α-Al2O3 (R-3c, #167), substitutional iridium impurity at the aluminum site (Ir_Al), charge +3, spin 3/2, about C3 symmetry, nucleus: Al with 6 O at 1.78 to 2.12 Å, 2.92 Å from the atom with the most spin, mean of 3 alike; PBEsol on HSE06 geometries; ²⁷Al C_Q -4.18 MHz; spin density integrated over the atom's Voronoi cell 0.005 electrons
wurtzite AlN (P63mc), B on Al's site next to a vacancy of Al, charge -1, spin 1, about C1 symmetry, nucleus: Al with 4 N at 1.87 to 1.93 Å, 4.72 Å from the atom with the most spin; HSE06 hybrid DFT; ²⁷Al C_Q 6.29 MHz; EFG asymmetry parameter η 0.10; spin density integrated over the atom's Voronoi cell -0.002 electrons; l = 0 projected spin population in the atom's PAW sphere -0.003 electrons; spin-up minus spin-down p occupation in the atom's PAW sphere -0.005 electrons; d contribution to the site's PAW-sphere spin magnetisation 0.003 electrons